Simulation summary

formula	symmetry	theory	remark	mixing energy relative to SrRuO₃ and SrHfO₃ in the I4/mcm structure [meV per atom]
Sr2HfRuO6	I4/m	MACE-MPA-0 (machine-learned potential)	doubtful: the cell and its end members may not have kept one structure	1.628